Simulation summary

Si/Si0.3125Ge0.6875 on Ge(001); HSE06+SOC; conduction-band offset (Si0.3125Ge0.6875 minus Si): 0.618 eV; valence-band offset (Si minus Si0.3125Ge0.6875): -0.334 eV; calculated energy gap of Si: 0.469 eV; calculated energy gap of Si0.3125Ge0.6875: 0.753 eV